{"formula": "ZrKFr2OF5", "sg": "I4mm, no. 107", "xc": "DFT (r2SCAN)", "effective mass of electrons [m_e]": 0.44}